Simulation summary

At the ωB97X-D3(BJ) level, the gas-phase oxidative addition of PH3 to Rh(Me-amd)(CO)2 to give RhH(Me-amd)(PH2)(CO)2 (Me-amd: N,N'-dimethylacetamidinate) shows a Hirshfeld charge at the Rh center of the product of 0.32 e.